First-principles data

alpha-quartz SiO2 | GGA-PBE | energy per atom referenced to the P1 structure -33.41 meV atom⁻¹